Task: estimate the LDA result for CsNaGe2H6 [Pm] (remark: doubtful).
Answer: direction-averaged hole mass m_h (harmonic mean) 1.648 m_e

Task: estimate the rVV10 result for PtS₄Se₂Zr₂ [C2/m].
Answer: direction-averaged hole mass m_h (harmonic mean) 0.420 m_e

Task: estimate the TM result for Al₇InN₅P₃ [Pm] (remark: doubtful: the gap is so narrow that the bands may be inverted).
Answer: direction-averaged hole mass m_h (harmonic mean) 0.466 m_e

Task: estimate the r²SCAN+rVV10 result for S₂SnZn [R3m].
Answer: direction-averaged hole mass m_h (harmonic mean) 0.582 m_e

Task: estimate the GGA-PBEsol result for IrRh3P4S4 [R3].
Answer: direction-averaged hole mass m_h (harmonic mean) 0.454 m_e, Hill shear modulus 119.2 GPa, polycrystalline Young's modulus (Hill) 296.3 GPa, Γ-point frequency of the computational cell's topmost phonon branch 461.5 cm^-1, excess enthalpy over a mechanical mixture of P213 IrPS and P213 RhPS -0.338 meV per atom and Poisson's ratio (Voigt–Reuss–Hill average) 0.243

Task: estimate the GGA-PBEsol result for PbSe₃TeZn₃ [Pmm2] (remark: doubtful).
Answer: direction-averaged hole mass m_h (harmonic mean) 0.275 m_e

Q: What does LDA give for GaN₂Y [P4̄m2]?
A: The direction-averaged hole mass m_h (harmonic mean) is 1.295 m_e, the Hill shear modulus is 31.91 GPa, the polycrystalline Young's modulus (Hill) is 89.30 GPa, the second-order elastic constant C11 is 240.3 GPa and the second-order elastic constant C12 is 73.49 GPa.

Q: What does WC+SOC give for CsTe₂Y [P3̄m1]?
A: The direction-averaged hole mass m_h (harmonic mean) is 0.288 m_e.